Crystal & Case & Theory & Remark & ²⁹Si isotropic hyperfine coupling constant [MHz] & Anisotropic part b of the silicon-29 hyperfine interaction (where A∥ = a + 2b) [MHz] \\
\hline
4H-carborundum & phosphorus atom occupying a silicon lattice site complexed with a magnesium atom occupying a silicon lattice site, 4H polytype, charge 0, spin 1/2, on the quasi-cubic site of Si and the quasi-cubic site of Si, about C1 symmetry, nucleus: Si with 4 C at 1.85 to 1.91 Å, 1.85 Å from the atom with the most spin & HSE06 & the isotropic part lacks core polarization & 30.6 & 0.67 \\
hafnon (hafnium(IV) silicate) & vanadium atom occupying a hafnium lattice site, charge 0, spin 1/2, about D2d symmetry, nucleus: Si with 4 O at 1.63 Å, 2.94 Å from the atom with the most spin, mean of 2 alike & PBEsol on HSE06 geometries & the isotropic part lacks core polarization & -1.58 & -0.64 \\
elemental silicon & copper interstitial, charge 0, spin 1/2, about Td symmetry, nucleus: Si with 4 Si at 2.36 to 2.39 Å and 1 Cu at 2.42 Å, 2.42 Å from the atom with the most spin, mean of 4 alike & HSE06 & probably depends on the cell's size; the isotropic part lacks core polarization & -27.8 & 0.38 \\
alpha-quartz silicon(IV) oxide & potassium interstitial complexed with a carbon atom occupying a silicon lattice site, charge 0, spin 1/2, about C1 symmetry, nucleus: Si with 4 O at 1.60 to 1.64 Å, 2.67 Å from the atom with the most spin & HSE06 & the isotropic part lacks core polarization & -13.9 & -1.86 \\